Calculated properties

We ran r²SCAN ΔSCF on the nearest metal to an H on metal at interstitial H (charge -1) in gallium zinc oxide (amorphous, 1 Ga per 1 Zn) (remark: not checked against measurements; a learned potential made the glass; without the cell's charged background, about 0.2 eV higher per unit of positive charge; some sites aren't minima in HSE06; some sites include a lasting rearrangement of the glass; most sites probably have a lower form) and found that its mean shift in Zn 2p core-electron binding energy (ΔCEBE) across 25 sites where the atom is zinc, measured from that element's average in the defect-free film is -0.05 eV, its lowest Zn 2p binding energy shift among 25 Zn sites with respect to the Zn average in the defect-free film is -0.55 eV, its Zn 2p core-level binding energy shift relative to the Zn average in the defect-free film (maximum over 25 sites where the atom is Zn) is 0.54 eV, its site-averaged zinc 2p core-electron binding energy shift (ΔCEBE) for the 17 sites bonded to 3 oxygen and 1 hydrogen atoms, relative to the zinc mean in the defect-free film is 0.05 eV and its site-averaged zinc 2p core-electron binding energy shift (ΔCEBE) for the 8 sites bonded to 4 oxygen and 1 hydrogen atoms, relative to the zinc mean in the defect-free film is -0.26 eV.